Simulation summary

compound, case, theory, remark, initial-state shift in the 2p binding energy of one silicon atom caused by the defect centered 1.6 Å away [eV], initial-state shift in the 4f binding energy of one hafnium atom caused by the defect centered 2.1 Å away [eV], initial-state shift in the 1s binding energy of one oxygen atom caused by the defect centered 2.4 Å away [eV], defect-induced initial-state O 1s binding-energy shift for one atom 2.6 Å from the defect center (lower-valued of 2 site types at that distance) [eV], "defect-induced O 1s core-level binding energy shift (initial-state approximation, single atom at 2.6 Å from the defect centre, higher-valued of 2 groups there) [eV]", initial-state shift in the 1s binding energy of one oxygen atom caused by the defect centered 2.7 Å away [eV]
orthorhombic HfO2(100) on amorphous SiO2, "interstitial O (charge -2; 0.6 Å into the amorphous SiO2 from the interface; nearest its centre are O at 0.0 Å, Si at 1.6 Å and Hf at 2.1 Å) in a stack", PBEsol on HSE06 geometries, atoms' shifts narrowly missed their lab check; one small model of the interface, -1.51, -0.74, -1.14, -1.06, -0.55, -0.62